DFT results

DFT (r2SCAN) predicts that a 2D slab of ordered W₀.₅Mo₀.₅S₂ has an ionization potential of 6.0 eV.
rev-vdW-DF2 gives O12 S3 Sn2 (R3̄) (under biaxial strain of -2% in the (0001) plane) a computed energy gap of 2.9 eV.
DFT (LDA) predicts that ordered GeSe₀.₇₅Te₀.₂₅ (P4mm) has a directional harmonic mean hole mass ⟨1/mh*⟩⁻¹ of 0.102 m₀.
DFT (LDA) gives ordered ReS₁.₅Se₀.₅ (P3m1) a mean density of states in a window of roughly ±0.2 eV centred on EF of 0.781 states/eV per atom.
rev-vdW-DF2 predicts that ordered Sn₀.₅Ge₀.₅Pb₄ (R3m) has a formation energy from the elements of 0.3 eV/atom.
DFT (LDA) predicts that Fe1 Pd3 (Pmmm) has a mean density of states in a window of roughly ±0.2 eV centred on EF of 0.828 states/eV per atom, a Fermi velocity averaged over the Fermi surface of 3.567 10⁵ m/s, a spin polarisation near the Fermi level of -36.07 % and a maximum site-projected spin moment of 2.990 μ_B. In experiments on Fe1 Pd3 (Pm-3m), the ordered moment is 3 μB (for Fe, atomically ordered, neutron diffraction).
hybrid DFT (HSE06) gives a 2D slab of Sc2 Se1 Te2 (uniaxial ΔL/L0 = +2.4% along the in-plane direction orthogonal to a shortest lattice vector) a computed minimum direct band gap of 1.856 eV.
DFT (LDA) predicts that ordered Ga₀.₄Al₀.₆P₀.₆As₀.₄ (Cm) (under biaxial strain of -4.5% in the (100) plane) has a computed energy gap of 0.7 eV.
DFT-PBEsol predicts that Cu1 Gd1 O4 Sc1 (Cmcm) has a formation energy from the elements of -2.7 eV/atom.
DFT (r2SCAN) gives ordered Ta₀.₅Nb₀.₅N (C2/m) (at 1.5 gigapascals) a mean atomic volume of 11 Å^3/atom.
PET-OMAD-S (machine-learned potential) predicts that Au8 Ba1 Hf1 Sb4 (C2/m) (remark: without LO-TO splitting) has a highest-frequency Γ mode without LO–TO splitting of 145 cm^-1.
SevenNet-0 (machine-learned potential) gives ordered Ba₀.₅Sr₀.₅Hf₀.₅Zr₀.₅O₃ (Pmmm) a mean atomic volume of 15 Å^3/atom.